First-principles data

Ba₂RuZnN in P4/mmm by MS0 => mean density of states in a window of roughly ±0.2 eV centred on EF 0.531 states/eV per atom
Nb2GaC MAX phase in P63/mmc, +1.2% biaxial strain in the (11-20) plane by GGA-PBEsol => mean density of states in a window of roughly ±0.2 eV centred on EF 0.436 states/eV per atom, strain energy per atom 4.542 meV/atom, average in-plane stress (tensile positive) 4.224 GPa
PdNiSi₂ in Pmn2₁ by GGA-PBEsol => mean density of states in a window of roughly ±0.2 eV centred on EF 0.291 states/eV per atom, shear modulus (VRH average) 69.87 GPa, isotropic Young's modulus in the Voigt–Reuss–Hill (VRH) scheme 185.1 GPa, Poisson's ratio νH in the Hill approximation 0.325, longitudinal sound velocity vl (polycrystalline) 6.228 km s⁻¹, aggregate shear-wave velocity VS 3.174 km s⁻¹
TiNb2RuN2 in Imm2 by HSE => mean density of states in a window of roughly ±0.2 eV centred on EF 0.338 states/eV per atom